According to DFT (r2SCAN), Ca3Ag4Si3 (C2/m) has a cell volume per atom of 20.3 Å³ per atom.
At the r2SCAN+U level, PrEuTiO4 (P2_1) (remark: 4f moments left out; the magnetic order is undecided) shows a maximum local magnetic moment of 6.62 μ_B, a spontaneous magnetization of 0.95 T and an energy gain of the FM state over the most stable alternative spin configuration of 0.0 meV per magnetic atom.
According to r2SCAN+U, ferrosoferric oxide (Fe3O4) (Imma) has a theoretical VBM–CBM gap of 0.46 eV.
At the r2SCAN+rVV10 level, Pb5TiO8 (Cccm) shows a magnetic moment of 0.00 Bohr magnetons per atom.
At the DFT (r2SCAN) level, Ti6CN (P-31c) shows a magnetic moment of 0.00 Bohr magnetons per atom.
At the DFT (r2SCAN) level, BaRh2SiS6 (C2/m) shows a theoretical direct gap E_g^dir of 1.73 eV.
At the hybrid DFT (HSE06) level, NaAgSc2Se4 (R-3m) shows a theoretical direct gap E_g^dir of 2.77 eV.
At the DFT (r2SCAN) level, the (111) face of cubic double perovskite Ba2ZnUO6 shows a surface energy σ of 0.83 J/m².